{"formula": "threefold-coordinated Si atom bonded to two N and one O, close to the Si2N2O/Si(001) interface", "case": "3.5 Å into the amorphous Si2N2O from interface 1, total charge 0, reaction: Si-H + HF → Si-F + H2", "xc": "r2SCAN+rVV10", "remark": "one path at one site in one model; the products have a lower arrangement; not checked against measurements", "reverse activation energy [eV]": 1.83, "energy of reaction (final minus initial state) [eV]": -0.41}
{"formula": "Ge(100)(2×1) with two H atoms per dimer (one on each Ge)", "case": "etch step (*Ge)GeF3 + HF(g) + H2O(g) → *GeH + GeF4(g) + H2O(g) (HF breaking the last Ge-Ge back bond, with H2O as the proton's relay; once the site has reacted with 2 HF), 1.28 nm² cell", "xc": "r2SCAN+rVV10", "remark": "this method missed its lab check on barriers; may include the relief of strain in an etched pit", "reverse barrier from the adsorbed products [eV]": 1.05}
{"formula": "clean stepped Si(001)-2×1 with rebonded SB steps", "case": "reaction PH3(g) → PH2* + H* (dissociative adsorption) at the two atoms of the upper terrace's last dimer (bare Si and bare Si), 4.73 nm² cell", "xc": "HSE06-D3(BJ)//r2SCAN+rVV10", "remark": "r2SCAN+rVV10 missed its lab check on barriers; a bare dimer is flat rather than buckled in some state; a structure isn't fully relaxed; other bonds change too; the steps were kept buckled, though a level form with spins is lower in some methods", "reverse activation energy [eV]": 1.78}
{"formula": "β-Si3N4(0001) terminated with 6.0 NH2 and 6.0 NH groups per nm²", "case": "reaction N-H* + Si(nPr)Cl3 → N-Si(nPr)Cl2* + HCl (first ligand exchange), 1.50 nm² cell", "xc": "RPBE//r2SCAN+rVV10", "remark": "r2SCAN+rVV10 missed its lab check on barriers; other bonds change too", "reverse barrier from the adsorbed products [eV]": 0.73, "overall reaction barrier, maximum energy rise from any state to a subsequent state, including product desorption [eV]": 1.52}
{"formula": "SiO2 on Si0.75Ge0.25(001) strained to Si", "case": "Si dangling bond (backed by two Si and one Ge, a centre of the Pb family) near the interface, 0.9 Å into the Si0.75Ge0.25 from interface 1, total charge -1, reaction: Si-H + H in a bond of the channel → bare Si + H2", "xc": "HISS", "remark": "one path at one site in one model; the bonds that change differ from those named; the products have a lower arrangement; the same calculation in HSE06 missed its lab check", "reverse activation energy [eV]": 0.87, "energy of reaction (final minus initial state) [eV]": 0.24}
{"formula": "low-cristobalite SiO2(101) with 4.9 single silanol groups per square nanometre", "case": "reaction O-Zr(NMe2)3* + H → O-Zr(NMe2)2* + HNMe2 (ligand's removal by a hydrogen atom; following O-H* + Zr(NMe2)4 → O-Zr(NMe2)3* + HNMe2; the grafted Zr is bonded to one O and one OH of the surface), 1.63 nm² cell", "xc": "ωB97M-V//r2SCAN+rVV10", "remark": "not checked against measurements; a lower path may exist; other bonds change too", "reverse barrier from the adsorbed products [eV]": 1.59, "overall reaction barrier, maximum energy rise from any state to a subsequent state, including product desorption [eV]": 0.63}
{"formula": "Si DB backed by three C atoms near the 4H-SiC(1-100)/SiO2 interface", "case": "0.2 Å into the 4H-SiC from interface 1, total charge 0, reaction: Si• + H2 → Si-H + H", "xc": "RPBE", "remark": "one path at one site in one model; the end was held apart, and is no minimum; a doubtful saddle; no saddle lies above both ends; the same calculation in HSE06 missed its lab check", "reverse activation energy [eV]": 0.00}
{"formula": "otherwise clean Si(001)-(2×1) with rebonded SB step edges", "case": "reaction H* + H* → H2(g) (recombinative desorption) at the two atoms of the upper terrace's last dimer (Si-H and Ge-H), 4.73 nm² cell", "xc": "r2SCAN+rVV10", "remark": "this method missed its lab check on barriers; a structure isn't fully relaxed; the steps were kept buckled, though a level form with spins is lower in some methods", "reverse barrier from the adsorbed products [eV]": 0.45}
{"formula": "Si dangling bond bonded to two O atoms and one Si atom near the interface between SiO2 and Si(110)", "case": "1.4 Å into the amorphous SiO2 from interface 1, total charge 0, reaction: Si-H + HF → Si-F + H2", "xc": "HISS", "remark": "one path at one site in one model; the products have a lower arrangement; not checked against measurements", "reverse activation energy [eV]": 2.25, "energy of reaction (final minus initial state) [eV]": -0.59}
{"formula": "bare TiO2 anatase (001)", "case": "etch step CF4(g) → CF3 (on 1 O and 1 Ti) + F (on 1 Ti) (CF4 breaking its C-F bond), 1.28 nm² cell", "xc": "HSE06-D3(BJ)//r2SCAN+rVV10", "remark": "not checked against measurements; a higher saddle may lie on the way; the saddle covers only a later part of the step; the saddle covers only part of the step", "reverse activation energy [eV]": 4.25}
{"formula": "Si dangling bond (back-bonded to two Ge and one O) near the HfO2/SiO2/Si0.75Ge0.25(001) interface with Si0.75Ge0.25 strained to Si", "case": "0.4 Å into the Si0.75Ge0.25 from interface 4, the lower (001) face of Si0.75Ge0.25 against SiO2, total charge +1, reaction: Si-H + H on an anion → bare Si + H2", "xc": "r²SCAN", "remark": "one path at one site in one model; the same calculation in HSE06 missed its lab check", "reverse activation energy [eV]": 0.61}
{"formula": "N dangling bond bonded to two Si, close to the interface of Si3N4 on polar GaN faces", "case": "2.4 Å into the amorphous Si3N4 from interface 2, the N face, (000-1), of GaN against Si3N4, total charge 0, reaction: N-H + H′2 → N-H′ + HH′", "xc": "r2SCAN+rVV10", "remark": "one path at one site in one model; an end point may not be fully relaxed; more than one step, with one saddle converged; not checked against measurements", "reverse activation energy [eV]": 1.16}